First-principles data

crystal; case; method; remark; Ge 3d5/2 binding energy (referenced to the vacuum level of the adsorbate-free surface, calibrated to one measured line) [eV]; ΔE_B(Ge 3d5/2) relative to the substrate line [eV]; Ge 3d5/2 initial-state shift vs. the substrate line [eV]; final-state component of the Ge 3d5/2 CLS (referenced to the substrate line) [eV]
clean (100) surface of germanium with p(2×2) ordering of buckled dimers; "surface Ge atom (bonded to 4 Ge, and to Zr of the adsorbate; 1.7 Å below the adsorbate-free surface's top heavy atom) beside the adsorbed product of the step Zr(NMe2)4 → Zr(NMe2)3* + NMe2*, adsorption density 0.78 nm⁻²"; r²SCAN ΔSCF on r²SCAN+rVV10 geometries; "its lab check passed, but had no case like this; a 3p hole stands in for the 3d one; the product may have lower forms"; 33.76; -0.04; -0.06; 0.02